Ti4C3N [Pm-3m] / DFT-PBEsol / density of electronic states g(E) within roughly 0.4 eV on either side of the Fermi level 0.247 states/eV per atom
NbIrCu4 [F-43m], Ru substituting for Cu, 1 in 16 / r²SCAN+rVV10 / density of electronic states g(E) within roughly 0.4 eV on either side of the Fermi level 0.428 states/eV per atom
FeCoGaSi [F$\bar{4}$3m, No. 216], neutral gallium on the iron site, 32 atoms per supercell / DFT-PBEsol / density of electronic states g(E) within roughly 0.4 eV on either side of the Fermi level 0.583 states/eV per atom / electron spin polarization in an energy window around E$_F$ 12.96 % / net spin magnetic moment per cell 2.078 Bohr magnetons / maximum atom-resolved spin moment 0.233 Bohr magnetons
GeTiTe3, sheet / optB86b-vdW / density of electronic states g(E) within roughly 0.4 eV on either side of the Fermi level 0.657 states/eV per atom / electron spin polarization in an energy window around E$_F$ 38.28 % / maximum atom-resolved spin moment 0.433 Bohr magnetons
Ca3La3Pd4 [C2], neutral La-on-Pd antisite (site 3 of 3), 30-atom cell / DFT-PBEsol / density of electronic states g(E) within roughly 0.4 eV on either side of the Fermi level 0.845 states/eV per atom
La$_3$GeSe$_2$ [Immm, No. 71], neutral interstitial lanthanum, 30 atoms per supercell / rev-vdW-DF2 / density of electronic states g(E) within roughly 0.4 eV on either side of the Fermi level 0.442 states/eV per atom
ZrNb$_5$Mo$_{10}$ [I4$_1$/amd, No. 141], two widely spaced dopants / MS0 / density of electronic states g(E) within roughly 0.4 eV on either side of the Fermi level 0.628 states/eV per atom
Pt5S3Se5Te2 [P3m1], Bi substituting for Se (site 5 of 5), 5% Bi / optPBE-vdW / density of electronic states g(E) within roughly 0.4 eV on either side of the Fermi level 0.306 states/eV per atom
HfWSi [Pnma, No. 62], substitutional rhenium impurity at the tungsten site, 1 in every 8 substituted / GAM / density of electronic states g(E) within roughly 0.4 eV on either side of the Fermi level 0.458 states/eV per atom
Y2Pt3Cu [P63/mmc], Ta substituting for Y, 1 in 12 / DFT-HSE06 / density of electronic states g(E) within roughly 0.4 eV on either side of the Fermi level 0.366 states/eV per atom
Cu$_2$InO$_4$ [I4$_1$/a, No. 88] / DFT-PBEsol / density of electronic states g(E) within roughly 0.4 eV on either side of the Fermi level 0.460 states/eV per atom / electron spin polarization in an energy window around E$_F$ 10.40 % / maximum atom-resolved spin moment 0.099 Bohr magnetons
Cs$_2$MoBr$_6$ [Fm$\bar{3}$m, No. 225], neutral helium interstitial defect, 36 atoms per supercell / DFT-r2SCAN / density of electronic states g(E) within roughly 0.4 eV on either side of the Fermi level 0.417 states/eV per atom / electron spin polarization in an energy window around E$_F$ 99.88 % / net spin magnetic moment per cell 8 Bohr magnetons / maximum atom-resolved spin moment 1.707 Bohr magnetons
RuIr$_2$Co [I$\bar{4}$m2, No. 119] / mBEEF / density of electronic states g(E) within roughly 0.4 eV on either side of the Fermi level 1.156 states/eV per atom
InSn$_3$Se$_4$ [P4/mmm, No. 123] / DFT-PBEsol / density of electronic states g(E) within roughly 0.4 eV on either side of the Fermi level 0.230 states/eV per atom
MnRh$_3$Zn$_4$ [P4/mmm, No. 123], neutral rhodium-site vacancy (8-fold site), 32 atoms per supercell / r²SCAN+rVV10 / density of electronic states g(E) within roughly 0.4 eV on either side of the Fermi level 0.401 states/eV per atom / electron spin polarization in an energy window around E$_F$ -19.30 % / net spin magnetic moment per cell 16.35 Bohr magnetons / maximum atom-resolved spin moment 3.966 Bohr magnetons
Ga$_5$AlSn [P4/mmm, No. 123], neutral carbon interstitial defect, 28 atoms per supercell / HISS / density of electronic states g(E) within roughly 0.4 eV on either side of the Fermi level 0.349 states/eV per atom
Ta2WMoS8 [Imm2], O substituting for S (site 3 of 4), 1 in 16 / DFT-r2SCAN / density of electronic states g(E) within roughly 0.4 eV on either side of the Fermi level 0.284 states/eV per atom
Mn2FeB2 [P4/mbm] / DFT-r2SCAN / density of electronic states g(E) within roughly 0.4 eV on either side of the Fermi level 0.484 states/eV per atom / electron spin polarization in an energy window around E$_F$ 35.00 % / maximum atom-resolved spin moment 2.450 Bohr magnetons
Ag$_8$As [I4/mmm, No. 139], substitutional platinum impurity at the silver site (next to 11 Ag and 1 As), 1 in every 24 substituted / DFT-r2SCAN / density of electronic states g(E) within roughly 0.4 eV on either side of the Fermi level 0.285 states/eV per atom
LaTi$_3$O$_7$ [P2$_1$/m, No. 11], substitutional chlorine impurity at the oxygen site (site 5 of 7), 1 in every 28 substituted / mBEEF (remark: doubtful: a missing or small moment may come from starting with too little spin, or none) / density of electronic states g(E) within roughly 0.4 eV on either side of the Fermi level 0.402 states/eV per atom
Hf$_2$Ti$_6$C$_5$ [Cm, No. 8] / DFT-r2SCAN / density of electronic states g(E) within roughly 0.4 eV on either side of the Fermi level 0.459 states/eV per atom
Ni$_3$Cu$_2$Ga [P$\bar{3}$m1, No. 164], substitutional platinum impurity at the copper site, 1 in every 12 substituted / DFT-PBEsol / density of electronic states g(E) within roughly 0.4 eV on either side of the Fermi level 0.565 states/eV per atom
Zr2WMo3 [R-3m], Nb substituting for W, 1 in 4 / DFT-PBEsol / density of electronic states g(E) within roughly 0.4 eV on either side of the Fermi level 0.632 states/eV per atom
CoPd$_{12}$In$_3$ [P4/mmm, No. 123] / DFT-r2SCAN / density of electronic states g(E) within roughly 0.4 eV on either side of the Fermi level 0.750 states/eV per atom / electron spin polarization in an energy window around E$_F$ -10.01 % / maximum atom-resolved spin moment 2.243 Bohr magnetons